First-principles data

LDA gives TiSn3SSe7 in P3m1 (at 3 GPa) a theoretical VBM–CBM gap of 0.0 eV.